| Compound | Case | Method | Remark | Result |
|---|---|---|---|---|
| adsorbate-free GaN(10-10) | ordered monolayer of the thiol C7H8S (R-SH → RS* + H*, R = benzyl, H* on a surface anion), grafting density 3.04 molecules/nm², 1 per simulation cell | r²SCAN+rVV10 on rev-vdW-DF2 geometries | this kind of calculation missed its lab check; such changes were mostly too negative | change in work function on coating (the step in the vacuum level, with no band bending) -1.09 eV |
| reaction SiCH3* → CH3* + Si* on Co/Si-terminated CoSi(100) precovered with 6.8 N per nm² | A = 1.17 nm² | rev-vdW-DF2 | this method missed its lab check on clean surfaces' barriers; the layer has a lower arrangement that the search missed; the surface itself rearranges; counts from the reactant's rearranged layer; may include a further rebuilding of the surface | energy of the transition state less that on the clean surface, both relative to the gas 0.06 eV |